gas-phase reaction SnMe3(OSiH3) → SnMe3 + OSiH3; a collision-limit estimate on ωB97M(2)//PBE0-D3(BJ) (remark: not checked against measurements); upper-bound log10 k(p→∞) at 200 °C, with k in s⁻¹: -29.9; upper-bound log10 k(p→∞) at 300 °C, with k in s⁻¹: -21.5; upper-bound log10 k(p→∞) at 400 °C, with k in s⁻¹: -15.6
gas-phase reaction Cu(OAc)2 → Cu(OAc) + OAc; a collision-limit estimate on ωB97M(2)//PBE0-D3(BJ) (remark: not checked against measurements); upper-bound log10 k(p→∞) at 200 °C, with k in s⁻¹: -17.4; upper-bound log10 k(p→∞) at 300 °C, with k in s⁻¹: -10.8; upper-bound log10 k(p→∞) at 400 °C, with k in s⁻¹: -6.3
the gas-phase reaction Hf(OMe)4(thf) → Hf(OMe)4 + THF, thf: tetrahydrofuran; a collision-limit estimate on PBE0-D3(BJ) (remark: not checked against measurements; at the collision or kT/h limit); upper-bound log10 k(p→∞) at 200 °C, with k in s⁻¹: 13.0
gas-phase reaction TiCp(NEtMe)3 → TiCp(NEtMe)2 + NEtMe; a collision-limit estimate on PBE0-D3(BJ) (remark: not checked against measurements); upper-bound log10 k(p→∞) at 200 °C, with k in s⁻¹: -7.2; upper-bound log10 k(p→∞) at 300 °C, with k in s⁻¹: -2.3; upper-bound log10 k(p→∞) at 400 °C, with k in s⁻¹: 1.1
gas-phase reaction SiCl(OiPr)3 → SiCl(OiPr)2 + OiPr; a collision-limit estimate on r²SCAN-D4//PBE0-D3(BJ) (remark: not checked against measurements); upper-bound log10 k(p→∞) at 200 °C, with k in s⁻¹: -32.6; upper-bound log10 k(p→∞) at 300 °C, with k in s⁻¹: -23.2; upper-bound log10 k(p→∞) at 400 °C, with k in s⁻¹: -16.6
gas-phase reaction InMe2(dmp) → InMe2 + dmp, dmp: 3-dimethylaminopropyl; a collision-limit estimate on ωB97M(2)//PBE0-D3(BJ) (remark: not checked against measurements); upper-bound log10 k(p→∞) at 200 °C, with k in s⁻¹: -15.0; upper-bound log10 k(p→∞) at 300 °C, with k in s⁻¹: -8.7; upper-bound log10 k(p→∞) at 400 °C, with k in s⁻¹: -4.3
gas-phase reaction Zr(vinyl)Cl3 → ZrCl3 + vinyl; a collision-limit estimate on ωB97M-V//PBE0-D3(BJ) (remark: not checked against measurements); upper-bound log10 k(p→∞) at 200 °C, with k in s⁻¹: -17.8; upper-bound log10 k(p→∞) at 300 °C, with k in s⁻¹: -11.5; upper-bound log10 k(p→∞) at 400 °C, with k in s⁻¹: -7.1
the gas-phase reaction Re(CF3)(CO)5 → Re(CO)5 + CF3; a collision-limit estimate on CCSD(T)//PBE0-D3(BJ) (remark: not checked against measurements); upper-bound log10 k(p→∞) at 200 °C, with k in s⁻¹: -13.6; upper-bound log10 k(p→∞) at 300 °C, with k in s⁻¹: -8.0; upper-bound log10 k(p→∞) at 400 °C, with k in s⁻¹: -4.0
gas-phase reaction Ge(NMe2)(OiPr)3 → Ge(OiPr)3 + NMe2; a collision-limit estimate on PBE0-D3(BJ) (remark: not checked against measurements); upper-bound log10 k(p→∞) at 200 °C, with k in s⁻¹: -12.8; upper-bound log10 k(p→∞) at 300 °C, with k in s⁻¹: -7.0; upper-bound log10 k(p→∞) at 400 °C, with k in s⁻¹: -2.9
the gas-phase reaction SiMe3(iBu) → SiMe3 + iBu; a collision-limit estimate on r²SCAN-D4//PBE0-D3(BJ) (remark: not checked against measurements); upper-bound log10 k(p→∞) at 200 °C, with k in s⁻¹: -17.1; upper-bound log10 k(p→∞) at 300 °C, with k in s⁻¹: -10.6; upper-bound log10 k(p→∞) at 400 °C, with k in s⁻¹: -6.0
the gas-phase reaction ZnMe(NSi2H6) → ZnMe + NSi2H6, NSi2H6: disilylamido; a collision-limit estimate on PBE0-D3(BJ) (remark: not checked against measurements); upper-bound log10 k(p→∞) at 200 °C, with k in s⁻¹: -23.6; upper-bound log10 k(p→∞) at 300 °C, with k in s⁻¹: -16.2; upper-bound log10 k(p→∞) at 400 °C, with k in s⁻¹: -11.0
the gas-phase reaction Zr(OMe)3(OtBu) → Zr(OMe)2(OtBu) + OMe; a collision-limit estimate on ωB97M-V//PBE0-D3(BJ) (remark: not checked against measurements); upper-bound log10 k(p→∞) at 200 °C, with k in s⁻¹: -31.6; upper-bound log10 k(p→∞) at 300 °C, with k in s⁻¹: -22.6; upper-bound log10 k(p→∞) at 400 °C, with k in s⁻¹: -16.2